- Os(0001) on top of Al$_2$O$_3$(01$\bar{1}$2) (corundum structure): r2SCAN+rVV10 (remark: this method failed a lab check: a work of adhesion's change between two substrates) separation work 1.49 J/m^2, work of adhesion (capped at twice the metal surface energy) 1.49 J/m^2, contact angle 126 degrees
- cubic KHgF$_3$(110) with a tetragonal HfO$_2$(100) overlayer: r2SCAN+rVV10 ideal work of separation (W$_{sep}$) 1.93 J/m^2, shortest nearest-neighbour distance across the interface 2.00 Å, interface dipole -0.61 eV
- cubic GaN(111)A contacted by hexagonal Hf(0001): r2SCAN+rVV10 with HSE06 band edges (remark: this method failed a lab check: a barrier's change between two metals on one substrate) n-type barrier height 1.10 eV, p-type barrier height 1.91 eV
- orthorhombic InGaN$_2$(100) [wurtzite (11-20)] contacted by hexagonal Ti(10$\bar{1}$1): r2SCAN+rVV10 with HSE06 band edges (remark: this method failed a lab check: a barrier's change between two metals on one substrate) n-type barrier height -0.31 eV, p-type barrier height 1.91 eV
- trigonal Te(10$\bar{1}$0) with a hexagonal Pd$_2$Si(11$\bar{2}$1) overlayer: r2SCAN+rVV10 shortest nearest-neighbour distance across the interface 2.63 Å, interface dipole 0.57 eV
- P-6m2 GaSe(0001) on I-42d ZnSiAs2(110): r2SCAN+rVV10 with HSE06 band edges band offset VBM(GaSe) − VBM(ZnSiAs$_2$) -0.11 eV, band offset CBM(GaSe) − CBM(ZnSiAs$_2$) -0.02 eV
- Ge1 Si1 (#216): HSE06 computed E$_g$^SOC 1.03 eV [lab value: Si0.5Ge0.5 (alloy, amorphous): optical gap 1.43 eV (film, hydrogenated a-Si,Ge:H, about 50 at.% Ge, magnetron sputtered, Tauc plot)]
- tetragonal ZrSiS(001) with a monoclinic Ta$_2$Se$_3$(10$\bar{1}$) overlayer: r2SCAN+rVV10 ideal work of separation (W$_{sep}$) 0.32 J/m^2, shortest nearest-neighbour distance across the interface 3.26 Å, Φ(Ta$_2$Se$_3$) − Φ(ZrSiS) -0.18 eV
- Ga solute in Au: r²SCAN SFE change per unit solute content -2.522 mJ/m² per at.%, solute-free stacking fault energy 32.428 mJ/m², lattice volume expansion per solute atom -1.578 Å3
- Pnma MoO3(100) on Pm-3m PbTiO3(110): r2SCAN+rVV10 ideal work of separation (W$_{sep}$) 0.27 J/m^2, shortest nearest-neighbour distance across the interface 2.73 Å, interface dipole 0.72 eV
- junction between Ga$_{0.25}$Al$_{0.75}$Sb and AlSb on InAs(001): HSE06 + SOC band offset CBM(AlSb) − CBM(Al$_{0.75}$Ga$_{0.25}$Sb) -0.012 eV, band offset VBM(Al$_{0.75}$Ga$_{0.25}$Sb) − VBM(AlSb) 0.118 eV, computed energy gap of Ga0.25Al0.75Sb 1.313 eV, computed energy gap of AlSb 1.419 eV
- trigonal MgCl$_2$(0001)/tetragonal AuI(001) heterojunction: r2SCAN+rVV10 with HSE06 band edges band offset VBM(MgCl$_2$) − VBM(AuI) -3.78 eV, band offset CBM(MgCl$_2$) − CBM(AuI) 1.12 eV